Computed values

## MgAg8Sn2 (space group C2/m)
GGA-PBEsol results
remark: without LO-TO splitting
ω_max(Γ): 223 cm-1

## Pb5SnS6 (space group C2/m)
r²SCAN+rVV10 results
volume per atom: 25.9 Å³/atom

## TiAl3-type InPd3, Be-for-Pd substitution (site 2 of 2), 1 in every 24 substituted
r2SCAN meta-GGA results
cell parameter a: 4.093 Å
lattice constant c: 7.577 Å
average bond length at the dopant site (12 nearest neighbors): 2.758 Å
ΔV/V (per-atom volumes): -0.687 %

## Cd6S4SeTe (space group Cm)
r2SCAN meta-GGA results
volume per atom: 27.5 Å³/atom

## (001)-oriented Ge6MoZr2 surface (space group C222), 20.6 Å thick
r2SCAN meta-GGA results
remark: doubtful
density of states within about 0.2 eV of the Fermi energy: 0.383 states/eV per atom

## Nb2Pt (space group I4/mcm), (101) surface, 8.0 Å film
r2SCAN meta-GGA results
work function Φ: 4.25 eV

## rhombohedral Ge4Sb2Te7, Cl-for-Te substitution (site 4 of 4), 1 in every 28 substituted
r²SCAN+rVV10 results
remark: doubtful
substitution energy: -0.28 eV

## Ge2PV6 (space group P31m), neutral antisite Ge on the vanadium sublattice (13-fold site), 27-atom supercell, referenced to the pure elements
r²SCAN+D3(BJ) results
formation energy: 2.22 eV

## ScInN2 (space group Pmmm), neutral N vacancy (next to 6 Sc), 24-atom cell, from the pure elements
GGA-PBEsol results
formation energy: 4.30 eV

## Cl5Cs2HfI (space group I4mm)
evGW0@r²SCAN results
calculated VBM–CBM gap: 6.17 eV

## Ta2TiW8, (001) thin film, slab thickness of about 14 Å, indexed in the ordered cell, W atoms nearest the surface replaced with Mo
r2SCAN meta-GGA results
work function Φ: 3.80 eV

## AsCo2Te2 (space group P6_3/mmc)
rVV10 results
C33: 60.64 GPa
C44: 25.70 GPa
Voigt-Reuss-Hill Poisson ratio ν_VRH: 0.295

## (010)-oriented Al3PtRhRu surface (space group Amm2), 4.2 Å thick
HSE06 hybrid DFT results
work function Φ: 4.86 eV

## Pb2Se3Tl2 (space group C2/m)
GAM results
remark: doubtful: it includes the strain energy of another functional's geometry
formation energy from the elements: -0.35 eV per atom

## Cu2O3Sr (space group Pmmn)
vdW-DF2 results
remark: doubtful: it includes the strain energy of another functional's geometry
formation energy from the elements: -1.61 eV per atom

## Ge3La2Rh4Si (space group P-4m2), neutral antisite Ge on the Si sublattice, 40-atom supercell, referenced to the pure elements
PET-MAD-S 1.6 (machine-learned potential) results
formation energy: 0.27 eV